{"compound": "Co substituting for Ni at the Σ11 (113)[1-10] symmetric tilt grain boundary in fluorite NiSi2", "system": "one solute atom per 0.72 nm²", "method": "r2SCAN", "remark": "not checked against measurements", "minimum segregation energy over all sites, relative to a substitutional site in bulk NiSi2 (negative if bound) [eV]": 0.23}